First-principles data

r2SCAN ΔSCF on r2SCAN+rVV10 geometries predicts that a C atom (bonded to 3 H and C) of intact adsorbed BuOH on bare Mo(110) (coverage 0.89 per nm²) (remark: not checked against measurements; the hole is probably overscreened in this small cell) has a core-level C 1s binding-energy shift (relative to C bonded to 3 H and C in gaseous BuOH, after adding the adsorbate-free surface's work function) of -0.92 eV and a final-state (screening) part of the C 1s shift (relative to C bonded to 3 H and C in gaseous BuOH, after adding the adsorbate-free surface's work function) of -2.08 eV.
r2SCAN ΔSCF on r2SCAN+rVV10 geometries predicts that a C atom (bonded to 2 H and 2 C) of intact adsorbed Si(nPr)(OMe)3 on dehydrated amorphous SiO$_2$ with strained, exposed Si sites and 1.4 free OH/nm² (adsorption density 0.69 nm⁻²) (remark: not checked against measurements; one small patch, and a learned potential made the glass; the surface is metastable, as it has a lower form) has a core-level C 1s binding-energy shift (relative to C bonded to 2 H and 2 C in gaseous Si(nPr)(OMe)3) of 0.71 eV, an initial-state part of the C 1s shift (relative to C bonded to 2 H and 2 C in gaseous Si(nPr)(OMe)3) of 1.38 eV and a final-state (screening) part of the C 1s shift (relative to C bonded to 2 H and 2 C in gaseous Si(nPr)(OMe)3) of -0.67 eV.
PBEsol ΔSCF on r2SCAN+rVV10 geometries gives a C atom (in C3H7Cl2Si; bonded to 2 H and 2 C) of the adsorbed product of the step N-H* + Si(nPr)Cl3 → N-Si(nPr)Cl2* + HCl on (0001) surface of β-Si$_3$N$_4$ with NH$_2$ and NH coverages of 6.0 and 6.0 nm⁻² (adsorption density 0.67 nm⁻²) (remark: not checked against measurements; the product may have lower forms) a core-level C 1s binding-energy shift (relative to C bonded to 2 H and 2 C in gaseous Si(nPr)Cl3) of -1.95 eV.
PBEsol ΔSCF on r2SCAN+rVV10 geometries gives a C atom (bonded to 2 H, N and C; one of 3 alike) of intact adsorbed NEt3 on clean (100) surface of TiN (adsorption density 0.86 nm⁻²) (remark: not checked against measurements; the hole is probably overscreened in this small cell) a core-level C 1s binding-energy shift (relative to C bonded to 2 H, N and C in gaseous NEt3, after adding the adsorbate-free surface's work function) of -1.15 eV.